DFT results

| Formula | Case | Functional | Remark | Result |
|---|---|---|---|---|
| amorphous phase of Y2Si2O7 | reaction Y-O + H2O → Y-OH + H-O of one molecule with one Y-O bond, site-averaged over 3 representative bonds | r2SCAN+rVV10 | this method missed its lab check on reaction energies; a learned potential made the glass; the search is unsure in glasses with a metal; many such bonds gave no path; at some sites the attacked bond doesn't fully break | E(product) − E(empty glass) − E(free molecule) 0.03 eV |
| the reaction cyclo[C(CH3)N(CH3)SiHN(CH3)]* → SiHN(C(CH3)(NCH3))(CH3)* on Ir(111) | - | rev-vdW-DF2 | - | r(N···Si) of the scissile bond in the transition structure 2.33 Å; imaginary frequency of the transition state (magnitude, rigid slab) 293 cm^-1; transition-state net Bader charge of the adsorbate 0.66 e; ZPE(TS) − ZPE(reactant state) -0.05 eV |
| surface-bound SiCl on silicon-terminated NiSi2(111) | - | optB88-vdW//rev-vdW-DF2 | the same calculation in rev-vdW-DF2 missed its lab check | ΔE_f (vs. SiH4(g), HCl(g), H2(g)) -0.86 eV |
| Nb(110) with O at the transition state for inward diffusion | O areal density 1.6 nm⁻², path endpoints: lowest-energy subsurface sites ≤ 2.15 Å and 2.15–4.3 Å deep | rev-vdW-DF2 | - | O height above the topmost atoms of the clean surface -1.50 Å; nearest-neighbor O–Nb distance 1.97 Å; q_Bader(O) -1.28 e |
| pair of neutral Cr and Sr atoms in vacuum | lowest-lying state found, measured from the free-atom dissociation limit | scalar-relativistic PBE0 | not checked against measurements | interaction energy at a separation of 0.6 Å 870.5 eV; interaction energy at a separation of 0.7 Å 518.4 eV; interaction energy at a separation of 0.8 Å 310.1 eV; interaction energy at a separation of 0.9 Å 188.3 eV; interaction energy at a separation of 1 Å 119.6 eV; interaction energy at a separation of 1.1 Å 76.37 eV |
| low-cristobalite SiO2 (101) facet carrying trimethylsilyloxy groups at 2.4/nm² and OH at 2.4/nm² | O atom (in C5H2F6O2; bonded to C, and to Si of the surface; accepting an H bond from O) of reacted hexafluoroacetylacetone (enol) (turned into C6H5F6O2 (with CH3 from the slab, on Si)), 0.61 nm⁻² coverage | r2SCAN ΔSCF on r2SCAN+rVV10 geometries | its lab check passed, but had no case like this; one of several forms of this termination; other products may be lower | O 1s BE (vs. E_vac of the adsorbate-free surface, one-point calibration to experiment) 537.37 eV; E_B(O 1s) − E_B(substrate O 1s) 0.10 eV; initial-state component of the O 1s binding energy shift with respect to the substrate line 0.38 eV; O 1s final-state shift vs. the substrate line -0.28 eV |
| clean W(100) | one impact of a neutral 15 eV He atom, normal incidence, impact parameters 0.42 Å to top-layer W and 1.76 Å to W at depth 1.5 Å, slab at 0 K, depth measured from the topmost host atom, positive inward | r2SCAN molecular dynamics | one trajectory, not a mean | instantaneous slab kinetic energy (t = 72.6 fs) 0.26 eV |
| tetragonal (P42/nmc) ZrO2 doped with 25 at.% Ce (cation basis) | fully relaxed Zr24Ce8O64 supercell, one special quasi-random structure | LDA | the same calculation in r2SCAN+rVV10 missed its lab check | average low-frequency dielectric constant at constant strain 37.3; smallest principal value of ε_r^S (static) 26.1; intermediate principal clamped static permittivity ε^S 41.2; maximum principal static dielectric constant, strain-clamped 44.7 |